Simulation summary

Within r2SCAN+rVV10, AsF5 (arsenic(V) fluoride) [I4/m, #87] is found to have a density of 3.87 g/cm³, an energy above competing phases of 25 meV/atom and a cohesive energy of 3.47 eV/atom.
Hf3MoN6 [P21/m, #11] was studied in r2SCAN, where its energy of formation equals -1.41 eV per atom.
Within r2SCAN, CuCo2Se2 [P-4m2, #115] is found to have an energy of formation of -0.05 eV per atom.
Fe6Pd [P-3m1, #164] was studied in r2SCAN, where its calculated band gap equals 0.00 eV.
Within PBEsol, NbCrC2 [R-3m] is found to have a density of 7.22 g/cm³, an energy above competing phases of 193 meV/atom and a states at Fermi level of 0.23 per eV per atom.
B2O3 (diboron trioxide) [P1, #1] was studied in HSE06, where its calculated least direct gap equals 8.45 eV.
Within r2SCAN+rVV10, YbSiBr6 [P-31m, #162] is found to have a density of 4.19 g/cm³, an energy above competing phases of 62 meV/atom and a cohesive energy of 3.34 eV/atom.
Within r2SCAN+U, Ni2WO6 [C2/c, #15] (remark: the magnetic order is undecided) is found to have a largest atomic moment of 1.78 μB, a magnetisation of 0.00 T, a size of the spin polarisation at Fermi level of 0.00 % and a lead of parallel spins over the best other order of 0.0 meV per magnetic atom.
Sr3Tc4O12 [Im-3m, #229] was studied in r2SCAN, where its volume equals 12.5 Å³ per atom.
Nd2Pd3Sb4 [P4/nmm, #129] was studied in r2SCAN+rVV10, where its density equals 8.70 g/cm³, its energy above competing phases equals 25 meV/atom and its states at Fermi level equals 0.53 per eV per atom.
Within r2SCAN, Au3IrOF4 [P-1, #2] is found to have a density of 10.76 g/cm³, an energy above competing phases of 54 meV/atom, a cohesive energy of 3.55 eV/atom and a states at Fermi level of 0.33 per eV per atom.
A (100) slab of InSe (indium(II) selenide) [C2/m, #12] was studied in r2SCAN+rVV10, where its surface energy equals 0.38 J/m².